C on O's site with added H near the interface of amorphous HfO2 on amorphous InGa3Zn2O8, 6.8 Å into the amorphous InGa3Zn2O8 from interface 2 / DFT (r2SCAN) (remark: one site in one model; a metastable level in HSE06; the glass itself may hold the carrier; includes a wider rearrangement of the stack; an unsure charge correction; the same calculation in HSE06 missed its lab check) / E(+4/+3) − E$_{V}$, with E$_{V}$ of amorphous InGa$_{3}$Zn$_{2}$O$_{8}$ 0.99 eV